Relaxed structures from a DFT study of H at the coincidence interface of Mo(110) with β-Si3N4(0001)

They can include metastable forms and reference structures, such as a clean host or a free molecule. Learned potentials proposed many of the starting structures, and made any amorphous part.

A slab (HMo90N64Si48, net moment 0.9 μB), relaxed in r2SCAN with the first 43 atoms held:
203
Lattice="0 7.7175 0 -13.6428 0 0 0 0 36.51" pbc="T T F"
N -2.222 1.028 15.489
N -11.529 1.501 15.456
N -6.637 1.457 15.515
Si -1.19 2.458 15.539
N -9.056 4.964 15.523
N -4.761 5.199 15.489
N -13.46 5.405 15.544
Si -8.401 1.648 15.637
Si -4.013 3.615 15.604
N -2.261 3.849 15.639
Si -1.586 5.47 15.646
Si -10.848 7.625 15.613
Si -7.99 6.339 15.655
N -9.079 0.025 15.752
Si -12.052 2.371 16.849
Si -2.784 0.249 16.934
Si -5.623 1.343 16.92
N -0.108 2.521 16.851
Si -5.175 6.053 16.932
N -4.514 7.683 16.855
N -8.998 2.539 17.006
N -4.45 2.666 16.996
N -11.335 4.028 17.02
Si -9.538 4.213 17.011
Si -12.49 5.491 16.966
N -6.906 6.341 17.044
N -11.491 6.929 17.059
N -2.11 6.243 17.164
Mo -10.009 7.399 18.808
Mo -0.08 2.378 18.908
Mo -10.734 2.497 18.911
Mo -8.019 2.453 18.875
Mo -2.741 2.455 18.899
Mo -0.84 5.131 18.929
Mo -3.559 5.167 18.913
Mo -12.633 7.645 18.93
Mo -7.268 7.608 18.887
Mo -5.392 2.706 18.978
Mo -6.336 5.132 18.998
Mo -1.684 7.586 19.049
Mo -4.545 7.692 19.109
Mo -11.815 4.852 19.179
Mo -9.018 5.067 19.243
H -2.382 0.332 5.826
N -9.151 0.029 6.707
N -2.46 4.279 6.67
N -2.196 7.591 6.703
N -5.041 5.366 6.829
Si -10.994 7.623 6.844
N -11.551 1.445 6.885
N -6.733 1.53 6.902
N -9.164 4.92 6.92
Si -4.114 4.086 7.073
Si -1.744 5.975 7.069
Si -8.365 6.29 7.147
Si -8.325 1.467 7.155
N -0.214 5.141 7.28
Si -1.15 3.737 7.67
Si -5.71 1.508 8.214
Si -12.084 2.26 8.205
N -4.483 2.861 8.232
Si -5.438 6.177 8.235
N -4.687 0.077 8.255
Si -2.962 0.081 8.322
N -0.263 2.467 8.329
N -11.463 3.908 8.273
Si -9.69 4.087 8.269
N -11.451 6.714 8.345
N -8.992 2.455 8.387
Si -12.472 5.314 8.386
N -7.17 6.397 8.386
N -2.289 6.271 8.66
N -2.169 3.822 9.527
N -2.337 0.996 9.726
Si -4.078 3.703 9.725
N -4.892 5.266 9.73
N -9.151 0.037 9.782
N -11.683 1.445 9.751
N -6.625 1.55 9.766
Si -8.408 1.654 9.829
Si -1.208 2.298 9.784
N -9.159 4.894 9.796
Si -8.132 6.317 9.846
Si -10.929 7.579 9.771
N -13.426 5.372 9.891
Si -1.521 5.487 9.927
N -4.596 0.002 11.185
Si -2.847 0.17 11.211
Si -5.623 1.446 11.179
Si -12.115 2.284 11.188
N -0.256 2.377 11.215
N -4.498 2.84 11.174
N -11.412 3.896 11.247
Si -9.651 4.081 11.24
Si -5.335 6.111 11.194
N -8.892 2.489 11.27
Si -12.42 5.332 11.29
N -7.092 6.308 11.252
N -2.084 6.293 11.333
N -11.375 6.742 11.26
N -2.3 1.016 12.637
N -11.605 1.454 12.635
N -6.595 1.492 12.641
N -2.27 3.857 12.636
N -4.828 5.25 12.633
N -9.086 0.039 12.733
Si -8.368 1.649 12.706
Si -1.239 2.425 12.655
Si -4.036 3.674 12.657
N -9.116 4.919 12.68
N -13.428 5.353 12.722
Si -8.057 6.327 12.72
Si -10.846 7.582 12.695
Si -1.55 5.464 12.757
Si -2.813 0.186 14.088
Si -5.611 1.43 14.084
Si -12.098 2.325 14.051
N -0.228 2.448 14.063
N -4.516 2.813 14.1
Si -9.607 4.09 14.131
Si -12.418 5.358 14.14
Si -5.291 6.098 14.091
N -7.045 6.315 14.148
N -4.57 7.715 14.101
N -8.86 2.488 14.151
N -11.382 3.934 14.15
N -2.087 6.299 14.178
N -11.356 6.762 14.158
Mo -11.742 1.157 21.086
Mo -9.005 1.202 21.11
Mo -1.759 3.776 21.105
Mo -13.569 6.317 21.148
Mo -6.295 1.24 21.183
Mo -3.563 1.245 21.162
Mo -0.848 1.193 21.207
Mo -12.669 3.709 21.193
Mo -7.19 3.77 21.232
Mo -4.475 3.813 21.184
Mo -10.841 6.347 21.19
Mo -2.662 6.338 21.179
Mo -8.094 6.413 21.231
Mo -5.405 6.36 21.187
Mo -9.903 3.725 21.252
Mo -13.574 2.464 23.394
Mo -10.841 2.468 23.404
Mo -8.108 2.479 23.422
Mo -5.374 2.492 23.407
Mo -2.657 2.497 23.402
Mo -0.837 5.05 23.394
Mo -11.76 5.054 23.41
Mo -9.03 5.063 23.43
Mo -6.3 5.058 23.419
Mo -3.566 5.066 23.401
Mo -12.656 7.618 23.406
Mo -9.944 7.636 23.399
Mo -7.206 7.642 23.4
Mo -4.474 7.639 23.413
Mo -1.749 7.631 23.392
Mo -11.756 1.194 25.629
Mo -9.025 1.199 25.642
Mo -6.295 1.204 25.641
Mo -3.563 1.202 25.629
Mo -0.838 1.199 25.624
Mo -12.663 3.768 25.632
Mo -9.936 3.768 25.634
Mo -7.204 3.773 25.643
Mo -4.475 3.776 25.641
Mo -1.746 3.77 25.627
Mo -13.575 6.342 25.63
Mo -10.845 6.345 25.643
Mo -8.117 6.349 25.645
Mo -2.655 6.344 25.633
Mo -5.384 6.353 25.639
Mo -13.574 2.483 27.871
Mo -10.846 2.487 27.879
Mo -8.119 2.486 27.879
Mo -5.384 2.484 27.878
Mo -2.656 2.484 27.873
Mo -11.756 5.056 27.874
Mo -9.025 5.061 27.882
Mo -6.296 5.057 27.88
Mo -3.567 5.057 27.875
Mo -0.839 5.057 27.875
Mo -12.666 7.631 27.875
Mo -9.939 7.63 27.878
Mo -7.206 7.632 27.881
Mo -4.478 7.628 27.877
Mo -1.75 7.629 27.874
Mo -11.759 1.2 30.003
Mo -9.028 1.201 30.006
Mo -6.296 1.197 30.003
Mo -3.564 1.2 30.005
Mo -0.84 1.2 30.003
Mo -12.663 3.772 30.005
Mo -9.94 3.77 30.005
Mo -7.205 3.773 30.004
Mo -4.473 3.772 30.003
Mo -1.745 3.772 29.999
Mo -13.575 6.343 30.002
Mo -10.846 6.346 30.007
Mo -8.119 6.342 30.005
Mo -5.386 6.345 30.004
Mo -2.657 6.346 30.001
